Computed values

Q: What does r2SCAN+rVV10 give for monoclinic CsSc2Cl7 [P2_1/m]?
A: The distance between the nearest scandium and chlorine atoms is 2.33 Å and the distance between the nearest cesium and chlorine atoms is 3.57 Å.

Task: estimate the DFT (r2SCAN) result for Gd3InS6 [Pnnm].
Answer: distance between the nearest indium and sulfur atoms 2.46 Å and distance between the nearest gadolinium and sulfur atoms 2.75 Å

Task: estimate the DFT (r2SCAN) result for Ca2Au3In4Ge2 [Cmmm].
Answer: distance between the nearest gold and germanium atoms 2.47 Å, distance between the nearest gold and indium atoms 2.80 Å and distance between the nearest calcium and germanium atoms 3.26 Å

Q: What does DFT (r2SCAN) give for BiAl(BO3)2 [C2]?
A: The distance between the nearest boron and oxygen atoms is 1.34 Å, the distance between the nearest aluminum and oxygen atoms is 1.72 Å and the distance between the nearest bismuth and oxygen atoms is 2.11 Å.

Task: estimate the r2SCAN+U result for Mg2MnNbO6 [P1].
Answer: distance between the nearest manganese and oxygen atoms 1.90 Å, distance between the nearest niobium and oxygen atoms 1.90 Å and distance between the nearest magnesium and oxygen atoms 2.00 Å

Q: What does DFT (r2SCAN) give for tetragonal CaMg2Al2 [I4/mmm]?
A: The first-neighbor distance r(Al–Al) is 2.55 Å, the distance between the nearest magnesium and aluminum atoms is 2.86 Å and the distance between the nearest calcium and aluminum atoms is 3.37 Å.

Q: What does r2SCAN+rVV10 give for triclinic C2H24Co2N22O8 [P-1]?
A: The distance between the nearest nitrogen and hydrogen atoms is 1.02 Å, the distance between the nearest oxygen and nitrogen atoms is 1.24 Å, the first-neighbor distance r(N–N) is 1.26 Å, the distance between the nearest carbon and nitrogen atoms is 1.34 Å and the distance between the nearest cobalt and nitrogen atoms is 1.92 Å.

Task: estimate the DFT (r2SCAN) result for tetragonal Rh2NiSn [I4/mmm].
Answer: distance between the nearest rhodium and nickel atoms 2.68 Å and distance between the nearest rhodium and tin atoms 2.68 Å

Task: estimate the DFT (r2SCAN) result for CuSeO3·2H2O [P212121].
Answer: distance between the nearest hydrogen and oxygen atoms 0.97 Å, distance between the nearest selenium and oxygen atoms 1.71 Å and distance between the nearest copper and oxygen atoms 1.95 Å

Q: What does r2SCAN+rVV10 give for monoclinic C11H11NO4 [P2_1]?
A: The distance between the nearest hydrogen and nitrogen atoms is 1.02 Å, the distance between the nearest carbon and hydrogen atoms is 1.08 Å, the distance between the nearest carbon and oxygen atoms is 1.21 Å and the first-neighbor distance r(C–C) is 1.39 Å.

Q: What does DFT (r2SCAN) give for orthorhombic CaIrPt [Imma]?
A: The first-neighbor distance r(Ir–Ir) is 2.63 Å, the distance between the nearest iridium and platinum atoms is 2.69 Å and the distance between the nearest calcium and platinum atoms is 3.10 Å.

Q: What does DFT (r2SCAN) give for tetragonal CeCd(PO4)2 [I-4m2]?
A: The distance between the nearest phosphorus and oxygen atoms is 1.54 Å, the distance between the nearest cerium and oxygen atoms is 2.32 Å and the distance between the nearest cadmium and oxygen atoms is 2.34 Å.

Task: estimate the DFT (r2SCAN) result for monoclinic Pd2Cu2Ag7 [C2/m].
Answer: first-neighbor distance r(Cu–Cu) 2.60 Å, distance between the nearest palladium and copper atoms 2.61 Å, distance between the nearest copper and silver atoms 2.64 Å and first-neighbor distance r(Ag–Ag) 2.70 Å

Task: estimate the DFT (r2SCAN) result for monoclinic CaP4O11 [P2_1/c].
Answer: distance between the nearest phosphorus and oxygen atoms 1.46 Å and distance between the nearest calcium and oxygen atoms 2.28 Å

Task: estimate the DFT (r2SCAN) result for orthorhombic Sc2ZrZn2 [Cmcm].
Answer: distance between the nearest scandium and zinc atoms 2.84 Å and distance between the nearest zirconium and zinc atoms 2.91 Å

Task: estimate the DFT (r2SCAN) result for orthorhombic Ac2InSbO7 [Imma].
Answer: distance between the nearest antimony and oxygen atoms 2.00 Å, distance between the nearest indium and oxygen atoms 2.16 Å and distance between the nearest actinium and oxygen atoms 2.36 Å